BiAu3O6 (C2/m, no. 12); r2SCAN meta-GGA; static dielectric constant 20.4
YMgScSe4 (Imma, no. 74); r²SCAN and r²SCAN+rVV10; static dielectric constant 13.5
CaMg14FeO16 (Pmmm); r²SCAN+U and HSE06; static dielectric constant 11.3
calcium indate (Cmcm, no. 63); r2SCAN meta-GGA; static dielectric constant 18.0
manganese iron cyclotetraphosphate (C2/c, no. 15); r²SCAN+U and HSE06; static dielectric constant 6.0
Sr3MgPdO6 (R-3c, no. 167); r2SCAN meta-GGA; static dielectric constant 12.1
BaSi4O9 (P321, no. 150); r2SCAN meta-GGA; static dielectric constant 8.6
hexagonal FeInO3 (P63/mmc, no. 194); r²SCAN+U and HSE06; static dielectric constant 14.3